DFT results

* rubidium potassium lithium antimonide (Rb₃K₂LiSb₂) in No. 166: r²SCAN density 3.054 g/cm^3, mean nearest-neighbour distance 3.294 Å, unit-cell parameter a 6.122 Å, cell parameter along the c axis 29.40 Å, average nearest-neighbor distance at the 2-coordinate Li site 2.634 Å
* lanthanum copper oxide (LaCuO₃) in No. 40: SevenNet-l3i5 (machine-learned potential) (remark: without LO-TO splitting) maximum zone-center phonon frequency (no LO-TO splitting) 618 cm^-1
* magnesium nickel telluride (MgNi₂Te₃) in No. 182, (0001) plane strained biaxially by -1.6%: MGGAC DOS within ~0.4 eV of E_F 0.567 states/eV per atom
* CdZn7O8 in P3m1, +2% biaxial strain in the (11-20) plane: HSE06 calculated minimum vertical band gap 1.667 eV, strain energy 6.194 meV/atom, average in-plane stress (σ_xx + σ_yy)/2 (tensile > 0) 4.040 GPa
* monoclinic Y2O3 in C2/m, +4.5% biaxial strain in the (010) plane, other dimensions held: PET-MAD-S 1.6+D3(BJ) (machine-learned potential) strain energy 52.98 meV/atom, average in-plane stress (σ_xx + σ_yy)/2 (tensile > 0) 12.68 GPa
* lead tin telluride (PbSn₅Te₆) in No. 12: r2SCAN+rVV10 (remark: doubtful: it includes the strain energy of another functional's geometry) formation enthalpy -0.32 eV/atom
* V₃NP in No. 140: MACE-MPA-0 (machine-learned potential) lowest optical phonon frequency at Γ (imaginary shown as negative) 92.23 cm^-1
* Cu3CaTe4 in P-43m: SevenNet-l3i5 (machine-learned potential) (remark: without LO-TO splitting) maximum zone-center phonon frequency (no LO-TO splitting) 242 cm^-1
* Cd4Mg4Se7Te in Pmm2: PET-OMat-S (machine-learned potential) average volume per atom 29.2 A^3/atom
* BaYPdNiO₅ in No. 99, under 7.5 GPa: SOGGA average volume per atom 11.9 A^3/atom
* ZnMg₅Se₄Te₂ in No. 156: HSE06 formation enthalpy -1.17 eV/atom
* Nb-Au-Ga compound NbAuGa in No. 194: SCAN formation enthalpy -0.35 eV/atom
* Sc-Pd compound Sc₉Pd₁₁ in No. 87, under 4 GPa: r²SCAN DOS within ~0.4 eV of E_F 0.590 states/eV per atom
* Ag₃NbSeTe₃ in No. 160: r²SCAN elastic modulus C13 15.63 GPa, elastic modulus C33 35.45 GPa, elastic modulus C44 13.57 GPa, Hill-averaged Poisson ratio 0.280, aggregate compressional wave velocity V_P 2.548 km/s, aggregate shear-wave velocity V_S 1.408 km/s
* Ni-Zn-Pt-Cu compound Ni₃Zn₂PtCu₉ in No. 8: HSE06 DOS within ~0.4 eV of E_F 0.343 states/eV per atom
* Li₆Pb₄TaNbN₈ in No. 5: PET-MAD-S 1.6 (machine-learned potential) shear modulus (VRH average) 26.17 GPa, Hill-averaged Young's modulus 66.64 GPa, Hill-averaged Poisson ratio 0.273, aggregate compressional wave velocity V_P 3.504 km/s, aggregate shear-wave velocity V_S 1.956 km/s, θ_D^el 261.4 K